Computed values

BaAcNi<sub>3</sub>As<sub>3</sub>O (space group #129) was studied in r2SCAN, where its net spin moment equals 0.0 μB per atom.
Within r2SCAN, Cs<sub>2</sub>NaBiCl<sub>6</sub> (caesium sodium bismuth chloride) (space group #225) is found to have a clamped-ion dielectric permittivity ε(∞) of 2.91, a lowest optical phonon frequency at Γ of -18 1/cm and a maximum phonon frequency ω<sub>max</sub> at Γ (with NAC) of 278 1/cm.
RbNaZnTe<sub>2</sub> (space group #15) was studied in r2SCAN+rVV10, where its ε<sub>s</sub> equals 9.
Within HSE06, CsAsSe<sub>2</sub> (space group #8) is found to have a net spin moment of 0.0 μB per atom.
Within r2SCAN+rVV10, Li<sub>5</sub>Tl<sub>2</sub>Pb<sub>4</sub> (space group #71) is found to have a mean atomic volume of 22 A^3/atom.
Within r2SCAN with spin-orbit coupling, TlYSe2 (space group R3m) is found to have a valence-band-edge spin splitting calculated with r²SCAN of 0.000 meV, an α<sub>R</sub> (VBM, r2SCAN) of 0.04 eV Å, a CBM spin splitting (r2SCAN) of 9 meV, a Rashba coupling strength α<sub>R</sub> at the bottom of the conduction band in r2SCAN of 0.30 eV Å and a r²SCAN single-axis weight of the spin polarisation at the bottom of the conduction band of 73 %.
TcRu2RhB6 (space group P3m1) was studied in r2SCAN, where its D<sub>calc</sub> equals 8.21 g/cm³, its E<sub>compound</sub> − E<sub>competing</sub> phases equals 74 meV/atom, its E<sub>coh</sub> per atom equals 6.48 eV atom⁻¹ and its electronic density of states at the Fermi level N(E<sub>F</sub>) equals 0.21 per eV per atom.
Within r2SCAN+rVV10, Ac<sub>2</sub>OsIrI (space group #187) (remark: the magnetic order is undecided) is found to have a net spin moment of 0.0 μB per atom.